Calculated properties

With PBEsol on HSE06 geometries, we obtain for As on Ge's site next to interstitial H in rutile GeO2 [P42/mnm] (charge +1, spin 1/2, about C1 symmetry, nucleus: O with 2 Ge at 1.86 to 1.93 Å and 1 As at 1.91 Å, 1.91 Å from the atom with the most spin) (remark: this charge is never the stable one) an isotropic ¹⁷O hyperfine constant A_iso of -85.1 MHz, a ¹⁷O anisotropic HFCC A_aniso (A∥ = A_iso + 2A_aniso) of -15.0 MHz, a ¹⁷O nuclear quadrupole coupling e²Qq/h of 8.20 MHz and a Voronoi spin population of the atom of 0.095 electrons.

With CCSD(T)//ωB97X-D3(BJ), we obtain for gas-phase ligand exchange between WO2Cl2 and BBr3 to form WO2BrCl and BBr2Cl (remark: not checked against measurements; its basis overbinds saddles with such heavy atoms, so the barrier is probably too low) a singlet TS enthalpy at 298 K with respect to the isolated reactants (step 1 of 2) of 25.5 kJ/mol.

Calculations on Ga migration by the vacancy mechanism in RuAl [Pm-3m] (on Ru's site, paired with a vacancy of Ru) with r2SCAN meta-GGA yield a Bader charge on Ga in the most stable configuration of -0.50 e, a μ(Ga) in the lowest-energy state of 0 Bohr magnetons, a ΔV_rel (ground state) of 1.7 Å3, a shortest Ga-Al distance in the lowest-energy state of 2.67 Å and a shortest Ga-Ru distance in the lowest-energy state of 2.77 Å.

Calculations on Ba,Ta co-doped antipolar orthorhombic Pbca HfO2 with 3.12% Ba and 6.25% Ta on the cation sites (fully relaxed, single Hf29Ta2BaO64 SQS) with r2SCAN meta-GGA (remark: not checked against measurements) yield a min(a_pc, b_pc, c_pc) of 5.024 Å, a middle pseudocubic lattice parameter of 5.084 Å and a longest pseudocubic lattice parameter of 5.245 Å.

Calculations on a complex of a substitutional tantalum impurity at the hafnium site and an oxygen self-interstitial (Ta_Hf–O_i) in HfZrO4 [Pc] (polar orthorhombic phase, Hf and Zr in alternate (001) planes, charge +1, on the O site with 2 Zr at 2.04 to 2.16 Å and 1 Hf at 2.13 Å, atom: Ta with 7 O at 1.94 to 2.18 Å, part of the defect) with PBEsol ΔSCF on r2SCAN geometries (remark: such values missed their lab check, which had only other elements; the frozen core may make Ta's shifts 10 to 20% too large) yield a Ta 4f BE shift referenced to the tantalum-on-hafnium defect with charge +1 of -0.10 eV.

Calculations on a Mo atom (bonded to 5 Cl, and to N and 2 Ta of the surface) of intact adsorbed MoCl5 on uncovered, distorted (100) face of TaN in its cubic phase (adsorption density 0.65 nm⁻²) with r2SCAN on r2SCAN+rVV10 geometries (remark: the thin slab distorts; the surface is metastable, as it has a lower form; may be in another magnetic state) yield an initial-state Bader charge of Mo (no core hole) of 1.31 e, a Q_Bader of Mo (final state, incl. core-hole charge) of 0.95 e and a Bader electrons gained by the adsorbate upon core-hole creation (overestimates the charge transfer) of 1.17.

Calculations on decomposition of adsorbed CHCHCCO to adsorbed CHCHC and adsorbed CO on the Rh(100) surface with rev-vdW-DF2 (remark: this method missed its lab check) yield an activation energy from the adsorbed reactant of 0.55 eV.

With HSE06//r2SCAN+rVV10, we obtain for the reaction H(surface) + 1/2 F2(g) → F(surface) + 1/2 H2(g) on diamond(111), with one H on each top C atom, after replacing 18.3 H per nm² by F (0.88 nm² cell) (remark: r2SCAN+rVV10 missed its lab check on metals) a mean energy of reaction for building up this coverage from zero of -1.54 eV.